zinc-blende boron arsenide, Li_i, in the lowest form on its migration path by r2SCAN meta-GGA (remark: not checked against measurements) => V_rel (q = +1, E_F = VBM) 7.6 Å³, Ω_rel for q = +1 with E_F at the conduction-band minimum 6.5 Å³
β-silicon nitride in P6_3/m, No. 176, C_N–B_Si pair, in its lowest form at each charge by HSE06 hybrid DFT (remark: not checked against measurements) => defect relaxation volume for q = 0 -5.8 Å³, formation energy sensitivity to equibiaxial tensile strain in the (001) plane for the defect with charge 0, ∂E_form/∂ε -51 meV/%, strain derivative of the defect formation energy for uniaxial stress along [100] (tensile strain positive), charge state 0, minimum over defect orientations -22 meV/%, highest slope of formation energy vs. tensile strain among defect orientations, uniaxial stress along [100], charge 0 -9 meV/%